cubic AlLa$_3$O (No. 221) by DFT-r2SCAN -> ΔE$_f$ -1.46 eV per atom
ThTc2Ru2B4 (P2/c), no spin by DFT-r2SCAN -> ρ 9.73 g/cm^3, cohesive energy of the solid 6.71 eV per atom, DOS at the Fermi level 0.531 per eV per atom
cubic Ag$_2$ZnZr (No. 225) by DFT-PBE -> shear modulus G 24 GPa, Young modulus 68 GPa
monoclinic AuCl$_6$Y (No. 5) by DFT-r2SCAN -> average volume per atom 30.8 Å3/atom
Ra2NbMoO6 (Fm-3m) by DFT-r2SCAN -> magnetic moment 0.00 μB per atom
hexagonal B$_2$NiS$_2$ (No. 187), ISPIN = 1 by DFT-PBE -> ρ 3.99 g/cm^3, cohesive energy of the solid 4.79 eV per atom, DOS at the Fermi level 0.10 per eV per atom
RbTaB2O6 (Pmn21) by DFT-PBE -> ρ 4.37 g/cm^3, cohesive energy of the solid 6.60 eV per atom
trigonal Pd$_2$PtRb$_6$ (No. 164) by DFT-PBE -> average volume per atom 44.9 Å3/atom
cubic Cl$_6$K$_2$Mn (No. 225), double counting: following, kelvin: 600 by PBEsol+DMFT at 600 K, paramagnetic -> paramagnetic DFT+DMFT gap 1.9 eV, largest screened local moment along one axis from paramagnetic DMFT 3.2 μ_B
tetragonal B$_2$Mn$_2$Th (No. 139) by DFT-r2SCAN -> average volume per atom 13.6 Å3/atom
rhombohedral Al$_4$AuGdGe$_2$ (No. 166) by DFT-r2SCAN -> average volume per atom 19.9 Å3/atom
tetragonal La$_2$Mn$_3$O$_3$P$_3$Y (No. 129) by DFT-r2SCAN -> magnetic moment 0.00 μB per atom